When Sr2GeSe4 (Ama2) (-2.25% biaxial strain in the (001) plane, other dimensions held) is calculated with PET-OMAD-S (machine-learned potential), the total energy per atom referenced to zero strain is 5.787 meV atom⁻¹ and the average in-plane stress (tensile positive) is -1.545 GPa.
We ran MS2 on InCuPtMg (F-43m, no. 216) and found that its N(E) within ~0.2 eV of E_F is 0.292 states/eV per atom and its average band velocity magnitude at E_F is 11.37 10⁵ m/s.
When Bi2HgInSb2 (Pm, no. 6) is calculated with DFT (PBEsol), the θ_D from elastic constants is 125.4 K.
We ran PET-MAD-S 1.6 (machine-learned potential) on Sr2RuGa (R3m) and found that its lowest optical phonon frequency at Γ (imaginary shown as negative) is 75.38 cm⁻¹.
When HfZrMn4 (F-43m) is calculated with SevenNet-l3i5 (machine-learned potential), the E_f is -0.28 eV per atom.
When CuW (P-1, no. 2) is calculated with DFT (PBEsol), the mean atomic volume is 13.7 Å³/atom.
We ran r²SCAN+D3(BJ) on ordered MgSn0.5Si0.5N2 (I-42m, no. 121) and found that its average electron effective mass is 0.25 mₑ.
We ran r²SCAN+SOC on PbSr4Te5 (I4/m, no. 87) (remark: doubtful: it includes the strain energy of another functional's geometry) and found that its E_f is -1.70 eV per atom.
When ZnTlNaS2 (C2/m, no. 12) (on the lattice of NaTlCdS2) is calculated with GW (G0W0@HSE06), the calculated band gap is 2.58 eV.
When ordered Si0.5Ge0.125Sn0.375 (P-43m, no. 215) is calculated with HSE06 hybrid DFT, the calculated band gap is 0.53 eV.
When ordered CdSiP0.5Sb0.5As (C2, no. 5) (+1% uniaxial strain along [010]) is calculated with mBEEF, the calculated minimum vertical band gap is 1.068 eV.
When ordered Ga0.625In0.375As (P3m1, no. 156) is calculated with r²SCANh, the calculated band gap is 0.71 eV.
When nickel diselenide (NiSe2) (P-3m1, no. 164) (+1.2% biaxial strain in the (0001) plane) is calculated with r²SCAN+D3(BJ), the calculated band gap is 0.00 eV.
When Y2H2O2SeS (Pm, no. 6) (on the lattice of In2H2O2SeS) is calculated with HSE06 hybrid DFT, the calculated band gap is 3.25 eV.
We ran r²SCAN-L on GaAlB2N4 (Pm) (+3% biaxial strain in the (010) plane) and found that its mean atomic volume is 8.7 Å³/atom.
We ran r²SCAN-L on Ag4CuGaAs (P4/mmm) and found that its N(E) within ~0.2 eV of E_F is 0.361 states/eV per atom.
When HgBa2AsSb (P21/m, no. 11) is calculated with HSE06 hybrid DFT, the calculated band gap is 0.74 eV.
When rubidium iodate (RbIO3) (R3m, no. 160) (on the lattice of KIO3) is calculated with r2SCAN meta-GGA, the mean nearest-neighbor separation is 2.064 Å and the ⟨d_NN⟩ (Rb site, 6-fold coordination) is 3.110 Å.
When NbS2Br2 (P-1, no. 2) is calculated with rVV10, the mean atomic volume is 24.9 Å³/atom.
When Y2Si3Al3 (Pmmm, no. 47) is calculated with HSE12s, the calculated band gap is 0.00 eV.
We ran HSE06 hybrid DFT on ordered In0.6Al0.4As0.2Sb0.8 (R3m, no. 160) (-1% biaxial strain in the (10-10) plane) and found that its calculated band gap is 0.30 eV.
We ran SevenNet-l3i5 (machine-learned potential) on Ni8MoCr (P4/m, no. 83) and found that its polycrystalline shear modulus in the Voigt-Reuss-Hill approximation is 72.65 GPa, its VRH Young's modulus is 196.5 GPa, its ω_max(Γ) of the simulation cell is 275.6 cm⁻¹, its energy relative to the composition-weighted average of MoNi4 and CrNi4 in their I4/m forms is -8.154 meV atom⁻¹, its Hill-averaged Poisson ratio is 0.352 and its isotropic aggregate V_P is 5.914 km s⁻¹.
We ran DD-r²SCANH+SOC on AgHg2AlSe4 (I-42m) and found that its calculated minimum vertical band gap is 0.946 eV.
We ran GAM on ZrBaN2 (P4/nmm, no. 129) and found that its mean atomic volume is 18.8 Å³/atom.